* purple plague (AuAl<sub>2</sub>), dilute Sr solute: DFT (r2SCAN) (remark: it replaces Al) heat of solution at saturation 2.84 eV, change of volume 23.2 Å³ per solute atom, strongest binding with a neighbouring vacancy 1.32 eV
* orthorhombic Mo<sub>2</sub>C, dilute Pd solute: DFT (r2SCAN) (remark: it replaces Mo) heat of solution at saturation 1.49 eV, change of volume 0.6 Å³ per solute atom
* Hf5TaC6 (C2/m), dilute Cu solute: DFT (r2SCAN) (remark: it replaces C) heat of solution at saturation 2.31 eV, change of volume 8.9 Å³ per solute atom
* hexagonal Pd<sub>2</sub>Si, dilute Cr solute: DFT (r2SCAN) (remark: it replaces Pd) heat of solution at saturation 0.16 eV, change of volume 1.7 Å³ per solute atom, solute moment 3.6 μB